{"formula": "molybdenum(IV) telluride", "case": "2D slab, two layers, parallel, Te over a hollow", "xc": "rev-vdW-DF2", "remark": "doubtful", "VBM depth below vacuum [eV]": 5.01}
{"formula": "SnSiCS", "case": "2D slab", "xc": "HSE03", "remark": "doubtful", "VBM depth below vacuum [eV]": 4.49}
{"formula": "GaInSe₂", "case": "2D slab, two layers, parallel, Se over Se", "xc": "PBE+D3(BJ)", "remark": "doubtful", "VBM depth below vacuum [eV]": 5.83}
{"formula": "SnBiSbTe4", "case": "sheet, two layers, parallel, Te over a deeper Te", "xc": "PW91", "VBM depth below vacuum [eV]": 4.86}
{"formula": "WSeTe", "case": "sheet", "xc": "LAK", "remark": "doubtful", "VBM depth below vacuum [eV]": 4.52}
{"formula": "GaInSSe", "case": "2D slab, two layers, parallel, Se over S", "xc": "DFT-LDA", "remark": "doubtful", "VBM depth below vacuum [eV]": 5.94}
{"formula": "gallium monotelluride", "case": "2D slab, two layers, turned 180°, Te over Te", "xc": "PBE+D3", "VBM depth below vacuum [eV]": 5.05}
{"formula": "Ge₂Sb₂S₅", "case": "2D slab, two layers, parallel, S over a deeper S", "xc": "rev-vdW-DF2", "VBM depth below vacuum [eV]": 5.57}
{"formula": "ZrAsBr", "case": "sheet, two layers, parallel, As over As", "xc": "PBE+D3(BJ)", "remark": "doubtful", "VBM depth below vacuum [eV]": 4.59}
{"formula": "tungsten(IV) telluride", "case": "2D slab, two layers, parallel, Te over Te", "xc": "DFT-LDA", "VBM depth below vacuum [eV]": 4.94}
{"formula": "BiSbTe₃", "case": "2D slab, two layers, turned 180°, Te over Te", "xc": "PBE+D3(BJ)", "remark": "doubtful", "VBM depth below vacuum [eV]": 4.93}
{"formula": "zirconium disulphide", "case": "2D slab, two layers, parallel, S over Zr", "xc": "SCAN", "VBM depth below vacuum [eV]": 6.74}